First-principles data

When As_Ru at the (0001) I1 stacking fault in ruthenium (space group P63/mmc, no. 194) is calculated with r²SCAN (remark: this method missed its lab check; the reference site may not be converged), the Δγ per 1% of sites (dilute random solution estimate) is -20.2 mJ/m².
When Y substituting for Cu at an intrinsic stacking fault (ISF) on (111) in copper (space group Fm-3m, no. 225) is calculated with r²SCAN (remark: this method missed its lab check), the Δγ per 1% of sites (dilute random solution estimate) is -5.9 mJ/m².